First-principles data

When BaSrFe2O5 (space group C2) is calculated with r²SCAN+rVV10, the largest altermagnetic splitting is 0.24 eV, the mean altermagnetic splitting is 0.054 eV and the lead of the best altermagnetic order over the best other is 4.1 meV per magnetic atom. When schafarzikite-type CoSb₂O₄ is calculated with r²SCAN+U, the largest altermagnetic splitting is 0.22 eV, the mean altermagnetic splitting is 0.033 eV and the lead of the best altermagnetic order over the best other is 2.2 meV per magnetic atom. We ran r²SCAN+rVV10 on V₂PO₄N (space group Fdd2) and found that its largest altermagnetic splitting is 0.08 eV, its mean altermagnetic splitting is 0.013 eV and its lead of the best altermagnetic order over the best other is 23.4 meV per magnetic atom. We ran r2SCAN meta-GGA on ε-FeO₂H and found that its largest altermagnetic splitting is 0.58 eV, its mean altermagnetic splitting is 0.110 eV and its lead of the best altermagnetic order over the best other is 61.0 meV per magnetic atom. We ran r²SCAN+U on NiTeO₄ (space group I4₁md) and found that its largest altermagnetic splitting is 0.56 eV, its mean altermagnetic splitting is 0.114 eV and its lead of the best altermagnetic order over the best other is 0.5 meV per magnetic atom. We ran r²SCAN+U on KCoF4 (space group C2/c) and found that its largest altermagnetic splitting is 0.10 eV, its mean altermagnetic splitting is 0.021 eV and its lead of the best altermagnetic order over the best other is 0.7 meV per magnetic atom. When NiBaO₂ (space group Ima2) is calculated with r²SCAN+U, the largest altermagnetic splitting is 0.22 eV, the mean altermagnetic splitting is 0.030 eV and the lead of the best altermagnetic order over the best other is 9.4 meV per magnetic atom. We ran r²SCAN+U on Fe₂ClF₅ (space group Imm2) and found that its largest altermagnetic splitting is 0.56 eV, its mean altermagnetic splitting is 0.081 eV and its lead of the best altermagnetic order over the best other is 35.9 meV per magnetic atom. We ran r2SCAN meta-GGA on CoFeO₅P (space group C2/c) and found that its largest altermagnetic splitting is 0.40 eV and its mean altermagnetic splitting is 0.082 eV. We ran r2SCAN meta-GGA on Cu₂BiNaO₄ (space group P4/nmm) and found that its largest altermagnetic splitting is 0.27 eV, its mean altermagnetic splitting is 0.056 eV and its lead of the best altermagnetic order over the best other is 3.7 meV per magnetic atom. We ran r2SCAN meta-GGA on CsCu2ClF5 (space group Cc) and found that its largest altermagnetic splitting is 0.41 eV, its mean altermagnetic splitting is 0.114 eV and its lead of the best altermagnetic order over the best other is 1.6 meV per magnetic atom. We ran r2SCAN meta-GGA on CuSr₂O₂F₂ (space group Cmce) and found that its largest altermagnetic splitting is 0.01 eV, its mean altermagnetic splitting is 0.001 eV and its lead of the best altermagnetic order over the best other is 0.0 meV per magnetic atom. We ran r²SCAN+U on Mn₄ZnO₅ (space group I4̄) and found that its largest altermagnetic splitting is 0.15 eV, its mean altermagnetic splitting is 0.019 eV and its lead of the best altermagnetic order over the best other is 1.3 meV per magnetic atom. When Nb₃Se₂I₄ (space group Cc) is calculated with r²SCAN+rVV10, the largest altermagnetic splitting is 0.17 eV, the mean altermagnetic splitting is 0.049 eV and the lead of the best altermagnetic order over the best other is 0.8 meV per magnetic atom. When Mn₂LaLiO₆ (space group Pmc2₁) is calculated with r2SCAN meta-GGA, the largest altermagnetic splitting is 0.18 eV, the mean altermagnetic splitting is 0.023 eV and the lead of the best altermagnetic order over the best other is 2.4 meV per magnetic atom. When hexagonal MnRbCl₃ is calculated with r²SCAN+U, the largest altermagnetic splitting is 0.02 eV and the lead of the best altermagnetic order over the best other is 5.6 meV per magnetic atom. We ran r2SCAN meta-GGA on SnCo₂Se₄ (space group Pmn2₁) and found that its largest altermagnetic splitting is 0.21 eV, its mean altermagnetic splitting is 0.031 eV and its lead of the best altermagnetic order over the best other is 8.3 meV per magnetic atom. We ran r2SCAN meta-GGA on CuCl₂ (space group Pbca) and found that its largest altermagnetic splitting is 0.05 eV, its mean altermagnetic splitting is 0.007 eV and its lead of the best altermagnetic order over the best other is 0.3 meV per magnetic atom. We ran r2SCAN meta-GGA on MnGeO₃ perovskite and found that its largest altermagnetic splitting is 0.11 eV, its mean altermagnetic splitting is 0.013 eV and its lead of the best altermagnetic order over the best other is 7.6 meV per magnetic atom. We ran r²SCAN+rVV10 on KOs₂O₆H (space group Cc) and found that its largest altermagnetic splitting is 0.40 eV, its mean altermagnetic splitting is 0.084 eV and its lead of the best altermagnetic order over the best other is 112.4 meV per magnetic atom. When Ni₂AgF₆ (space group P2₁/c) is calculated with r2SCAN meta-GGA, the largest altermagnetic splitting is 0.16 eV, the mean altermagnetic splitting is 0.022 eV and the lead of the best altermagnetic order over the best other is 6.8 meV per magnetic atom. When CaMn2Br6 (space group Pnnm) is calculated with r²SCAN+U+rVV10, the largest altermagnetic splitting is 0.19 eV, the mean altermagnetic splitting is 0.036 eV and the lead of the best altermagnetic order over the best other is 1.2 meV per magnetic atom. When perovskite CrYbO₃ is calculated with r²SCAN+U, the largest altermagnetic splitting is 0.13 eV, the mean altermagnetic splitting is 0.016 eV and the lead of the best altermagnetic order over the best other is 0.3 meV per magnetic atom. When Mn₃F₇ (space group Cc) is calculated with r²SCAN+U, the largest altermagnetic splitting is 0.19 eV, the mean altermagnetic splitting is 0.036 eV and the lead of the best altermagnetic order over the best other is 7.5 meV per magnetic atom. When FeMoO₅P (space group C2/c) is calculated with r²SCAN+U, the largest altermagnetic splitting is 0.65 eV and the mean altermagnetic splitting is 0.133 eV. When VF₄ (space group Fdd2) is calculated with r²SCAN+U+rVV10, the largest altermagnetic splitting is 0.07 eV, the mean altermagnetic splitting is 0.013 eV and the lead of the best altermagnetic order over the best other is 0.9 meV per magnetic atom. When VMn₂S₃ (space group P6₃/mcm) is calculated with r²SCAN+rVV10, the largest altermagnetic splitting is 0.61 eV, the mean altermagnetic splitting is 0.048 eV and the lead of the best altermagnetic order over the best other is 24.4 meV per magnetic atom. When Fe₂LiKO₄ (space group P6₃22) is calculated with r2SCAN meta-GGA, the largest altermagnetic splitting is 0.02 eV. When SrCoAsO₅H (space group P2₁2₁2₁) is calculated with r²SCAN+U, the largest altermagnetic splitting is 0.04 eV, the mean altermagnetic splitting is 0.006 eV and the lead of the best altermagnetic order over the best other is 0.0 meV per magnetic atom. We ran r²SCAN+U on MnFeO2(OH)2 (space group Cc) and found that its largest altermagnetic splitting is 0.25 eV, its mean altermagnetic splitting is 0.067 eV and its lead of the best altermagnetic order over the best other is 2.7 meV per magnetic atom. We ran r²SCAN+U on Na2MnCl4 (space group P42/mmc) and found that its largest altermagnetic splitting is 0.14 eV, its mean altermagnetic splitting is 0.019 eV and its lead of the best altermagnetic order over the best other is 1.0 meV per magnetic atom. We ran r²SCAN+U+rVV10 on CuFeCl4 (space group P-42c) and found that its largest altermagnetic splitting is 0.18 eV, its mean altermagnetic splitting is 0.034 eV and its lead of the best altermagnetic order over the best other is 0.1 meV per magnetic atom.